First-principles data

formula  space group  theory  result
rhombohedral Ra2NCl  R-3m, No. 166  r2SCAN+rVV10  V_zz at the Cl nucleus 1.26 ×10²¹ V/m²; η_Q(Cl) 0.00; unsigned quadrupole coupling constant (QCC) of Cl 2.49 MHz; highest-frequency Cl NQR line 1.24 MHz
orthorhombic Zn3Au2Sr3  Cmcm, No. 63  r2SCAN meta-GGA  atomic volume 26.7 Å³ per atom
orthorhombic Pt3PdLa4  Pmm2, No. 25  r2SCAN meta-GGA  mean La Bader volume 22.1 Å3; mean Pd Bader volume 26.9 Å3; mean Pt Bader volume 29.2 Å3
CoPdPt  Cmcm  r2SCAN meta-GGA  average net Bader charge per Co atom 0.53 e; average net Bader charge per Pd atom -0.02 e; average net Bader charge per Pt atom -0.50 e
cubic In7Ca  Fm-3m, No. 225  r2SCAN meta-GGA  imaginary part of the dielectric constant due to interband transitions at 0.5 eV 146; imaginary part of the dielectric constant due to interband transitions at 0.75 eV 114; imaginary part of the dielectric constant due to interband transitions at 1 eV 76; imaginary part of the dielectric constant due to interband transitions at 1.25 eV 39; imaginary part of the dielectric constant due to interband transitions at 1.5 eV 29; imaginary part of the dielectric constant due to interband transitions at 2 eV 13
trigonal Ca7KSi3O12F3  P31c, No. 159  r2SCAN meta-GGA  density of states effective mass for electrons 0.60 m₀; conduction-band effective DOS at 300 K 1.2e+19 per cm³; energy separation to the next conduction band 1.12 eV; valence-band hole effective mass 14 m₀; hole density-of-states effective mass 11 m₀; hole effective density of states (Nv) at 300 K 9.2e+20 per cm³
HfZr3Au2  P4mm  r2SCAN meta-GGA  plasma frequency 3.56 eV; Fermi velocity v_F (rms) 5.03 ×10⁵ m/s; bulk resistivity × electron mean free path 21.1 ×10⁻¹⁶ Ω m²; minimum plasma frequency 3.21 eV; maximum plasma energy ħω_p 3.72 eV; ρ_0λ along the best axis 19.4 ×10⁻¹⁶ Ω m²
rhombohedral Al3Ni4Ge  R3, No. 146  r2SCAN meta-GGA  density of electronic states at ε_F 0.24 per eV per atom
monoclinic TiPbO3  Cc, No. 9  r2SCAN meta-GGA  electron band mass 0.95 m₀
triclinic CoMnP2O8  P1, No. 1  HSE06 hybrid DFT  computed E_g^dir 2.19 eV
orthorhombic Al5Pd6Ti  Immm, No. 71  r2SCAN meta-GGA  Ti 3d contribution to N(E_F) in states per eV per Ti atom 1.65; Pd 4d contribution to N(E_F) in states per eV per Pd atom 0.23; Al 3p contribution to N(E_F) in states per eV per Al atom 0.31
rhombohedral K2CdC2O6  R-3m, No. 166  r2SCAN meta-GGA  V_zz at the C nucleus 3.01 ×10²¹ V/m²; η_Q(C) 0.00; V_zz at the O nucleus -13.6 ×10²¹ V/m²; η_Q(O) 0.91; unsigned quadrupole coupling constant (QCC) of O 8.41 MHz; highest-frequency O NQR line 2.26 MHz